| formula | space group | theory | result |
|---|---|---|---|
| Ni3MoTe4 | P-43m | r2SCAN | density ρ 6.86 g/cm^3; decomposition energy ΔE<sub>d</sub> (compound minus competing phases) 42 meV per atom; E<sub>coh</sub> 3.76 eV atom⁻¹; N(E<sub>F</sub>) 0.67 per eV per atom |
| Gd2Cu6P5 | I4/mmm | r2SCAN | density ρ 7.09 g/cm^3; decomposition energy ΔE<sub>d</sub> (compound minus competing phases) 62 meV per atom; E<sub>coh</sub> 4.31 eV atom⁻¹; N(E<sub>F</sub>) 0.33 per eV per atom |
| rhombohedral ThTaN<sub>3</sub> | R-3c | r2SCAN | cell volume per atom 13 A^3/atom |
| rhombohedral TlCaF<sub>3</sub> | R3c | HSE06 | formation enthalpy -3.1 eV atom⁻¹ |